{"compound": "Au8Cu4Y", "space_group": "I4/mmm, #139", "method": "r2SCAN meta-GGA", "real part of the relative permittivity at 633 nm": -12, "absorptive part ε2 of the complex permittivity for 633 nm light": 9.8}
{"compound": "Ti4CuZn3", "space_group": "P4/mmm", "method": "r2SCAN meta-GGA", "Im ε_inter at ħω = 0.5 eV": 45, "Im ε_inter at ħω = 0.75 eV": 27, "Im ε_inter at ħω = 1 eV": 23, "Im ε_inter at ħω = 1.25 eV": 17, "Im ε_inter at ħω = 1.5 eV": 19, "Im ε_inter at ħω = 2 eV": 17}
{"compound": "CdNa2S2Se2Sn", "space_group": "C2, #5", "method": "r²SCAN+rVV10", "me* (4° from c*) [m_e]": 0.30, "electron effective mass along [010] [m_e]": 0.38, "electron effective mass at 4° from the a axis [m_e]": 0.42}
{"compound": "Zr3Co7Cu2", "space_group": "R-3m", "method": "r2SCAN meta-GGA", "volume per atom [Å³/atom]": 13.5}